1. Ca₂AgSb (P4/mmm): r2SCAN+rVV10 Ca–Ag nearest-neighbor distance 3.25 angstrom, Ca–Sb nearest-neighbor distance 3.25 angstrom
2. Sc₂SnSe₄ (C2/m): r2SCAN+rVV10 shifted to the HSE06 gap computed absorption onset energy minus bandgap 0.79 eV, direct absorption onset at α = 10 μm⁻¹ 2.25 eV, α_dir(589 nm) 6.6 per μm, ideal solar cell efficiency η (thickness L = 0.5 μm, direct absorption) 9.7 %
3. Pt₂TiAl (I4/mmm): r2SCAN volume 15.1 A^3/atom
4. C10H7ClO (Pna21): HSE06 computed min. direct gap 3.37 eV, computed electronic band gap E_g with SOC included 3.37 eV
5. RbCdUBr6 (P-31c): r2SCAN+U E_form -1.60 eV per atom
6. MgRh₄Zn₂Ge (P4/mmm): r2SCAN volume 13.6 A^3/atom
7. Ca₃Zn₂Sn₃ (Cmcm): r2SCAN R at λ = 450 nm 59 %, R at λ = 550 nm 56 %, R at λ = 633 nm 55 %, R at λ = 650 nm 55 %
8. Ni₂PtGe (P4/mmm): r2SCAN Ni 3d electron count per atom (filled states) 8.9, occupied Ni 3d band center relative to the Fermi level -1.80 eV, Pt 5d electron count per atom (filled states) 9.0, occupied Pt 5d band center relative to the Fermi level -4.23 eV, Ge 4s electron count per atom (filled states) 1.5, occupied Ge 4s band center relative to the Fermi level -9.74 eV